Calculated properties

At the HISS level, the (11-20) surface plane of rhombohedral C3Nb3Zr in R3m, No. 160 (6.3 Å slab) shows a N(E) within ~0.2 eV of EF of 0.503 states/eV per atom.
According to SevenNet-0 (machine-learned potential), tetragonal Ge3Ti4V in I4/mcm, No. 140 has a formation enthalpy of -0.70 eV atom⁻¹.
At the r²SCAN level, substitutional sodium on the silver site (NaAg) in chalcopyrite AgAlSe2 in I-42d, No. 122 (1/10 substitution) shows a substitution energy of -1.82 eV.
According to HSE06, Ti2TaGe2 in P4/mbm has an atomic volume of 15.9 A^3/atom.
At the WC level, CaPdPtGe2 in I-4m2 shows a N(E) within ~0.4 eV of EF of 0.503 states/eV per atom.
At the MACE-MPA-0 (machine-learned potential) level, rhombohedral ordered Ba0.5Sr0.5Cl2 in R-3m, No. 166 shows an atomic volume of 31.5 A^3/atom.
According to r²SCAN, trigonal Al2C2V3W in P3m1, No. 156 has a lattice parameter a of 2.918 angstrom and a c of 13.22 angstrom.
According to r2SCAN+D3(BJ)-ATM, monoclinic GaLi5S4 in P2_1/m, No. 11 has a calculated maximum gap around the Fermi energy of 3.336 eV and a calculated occupied-unoccupied gap of 3.336 eV.